Al3Ti (I4/mmm), randomly placed interstitial N atoms, D022 structure, 6.2 per 100 lattice sites | DFT-PBEsol | calculated density: 3.47 g/cm^3 | ΔV/V0 vs. the defect-free crystal with equal site count (uncertainty ≥ 0.5 percentage points): 1.7 %
strontium and tantalum co-doped ZrO2, monoclinic P21/c polymorph, 6.25% and 12.5% of cation sites respectively, stress-free, one quasi-random Zr26Ta4Sr2O64 cell | r2SCAN+rVV10 | theoretical density: 6.336 g/cm^3 | effective frequency of the polar phonons: 333 cm^-1
solid Al(C5H15N2Si)3 (C5H15N2Si has SMILES CN(C)[N-][Si](C)(C)C), molecular crystal, space group P-1, 4 formula units per primitive cell, hypothetical packing copied from the In analogue | rev-vdW-DF2 | density ρ: 1.090 g/cm^3
tetragonal (P42/nmc) HfO2 co-doped with 6.25 at.% Y and 6.25 at.% V (cation basis), stress-free, one quasi-random Hf28Y2V2O64 cell | r2SCAN+rVV10 (remark: the tetragonal cell is distorted, and is tetragonal only on average) | theoretical density: 9.800 g/cm^3 | effective frequency of the polar phonons: 215 cm^-1
yttrium and molybdenum co-doped HfO2, monoclinic P21/c polymorph, 12.5% and 6.25% of cation sites respectively, stress-free, one quasi-random Hf26Y4Mo2O64 cell | r2SCAN+rVV10 | theoretical density: 9.290 g/cm^3 | effective frequency of the polar phonons: 331 cm^-1
Hf0.5Zr0.5O2:Sc,H (P21/c monoclinic) with 3.12% cation-site Sc and 1.56% anion-site H, stress-free, one quasi-random Zr16Hf15ScO63H cell | r2SCAN+rVV10 | theoretical density: 7.779 g/cm^3 | effective frequency of the polar phonons: 354 cm^-1
solid Co(C12H28NP2Se2)2 (C12H28NP2Se2 has SMILES CC(C)P(=[Se])(N=P([Se-])(C(C)C)C(C)C)C(C)C), molecular crystal, space group P-1, 2 formula units per primitive cell | rev-vdW-DF2 | density ρ: 1.641 g/cm^3
HfO2:(La,W) in the polar Pca2₁ phase, on 6.25% and 3.12% of cation sites respectively, stress-free, one quasi-random Hf29La2WO64 cell | r2SCAN+rVV10 | theoretical density: 10.214 g/cm^3 | effective frequency of the polar phonons: 292 cm^-1
solid MoSn(tBu)2(C5H5)(Me)(CO)3, molecular crystal, space group C2/c, 4 formula units per primitive cell | rev-vdW-DF2 | density ρ: 1.704 g/cm^3 | lattice repeat distance along the unique axis: 8.496 Å
Gd,Si-codoped polar orthorhombic (Pca2_1) Hf0.5Zr0.5O2 with Gd on 12.5% and Si on 6.25% of the cation sites and compensating vacancies on 3.12% of the O sites, stress-free, one quasi-random Hf13Zr13Gd4Si2O62 cell | r2SCAN+rVV10 (remark: a more distorted form of the stress-free polar phase is lower) | theoretical density: 7.882 g/cm^3 | effective frequency of the polar phonons: 281 cm^-1
CuAl2 (I4/mcm), randomly placed Si atoms on Al sites, 11.9 per 100 lattice sites, or 18% of the Al sites | DFT-PBEsol | calculated density: 4.59 g/cm^3 | ΔV/V0 vs. the defect-free crystal with equal site count (uncertainty ≥ 0.5 percentage points): -1.9 %
Ta (Im-3m), randomly placed Mo atoms on Ta sites, 3.0 per 100 lattice sites | DFT-PBEsol | calculated density: 17.0 g/cm^3 | ΔV/V0 vs. the defect-free crystal with equal site count (uncertainty ≥ 0.5 percentage points): -0.4 %
wurtzite ZnO with 8.33% of the anions replaced by S, stress-free, Zn48O44S4 cell | r2SCAN+rVV10 | theoretical density: 5.627 g/cm^3 | ω_eff,⊥ of the polar phonons (⊥ c): 390 cm^-1 | effective polar phonon frequency for E ∥ c: 371 cm^-1
Rh (Fm-3m), randomly placed Sb atoms on Rh sites, 12.0 per 100 lattice sites | DFT-PBEsol | calculated density: 12.3 g/cm^3 | ΔV/V0 vs. the defect-free crystal with equal site count (uncertainty ≥ 0.5 percentage points): 5.6 %
a-Ni2Si, melt-quenched, begun with parallel moments | DFT-PBEsol (remark: a learned potential made the glass) | mass density ρ: 7.35 g/cm^3 | volume change from the Pnma crystal with as many atoms (uncertain by 0.5 points or more): 3.5 %
Pca2₁ Hf0.5Zr0.5O2 with 6.25% Sc on cation sites and 3.12% Cl on anion sites, stress-free, one quasi-random Hf15Zr15Sc2O62Cl2 cell | r2SCAN+rVV10 | theoretical density: 7.936 g/cm^3 | effective frequency of the polar phonons: 300 cm^-1
solid Zr(C7H15N2O)4 (C7H15N2O has SMILES CCN(C)C([O-])=NC(C)C), molecular crystal, space group P21/c, 4 formula units per primitive cell, hypothetical packing copied from the Hf analogue | rev-vdW-DF2 | density ρ: 1.287 g/cm^3 | lattice repeat distance along the unique axis: 19.439 Å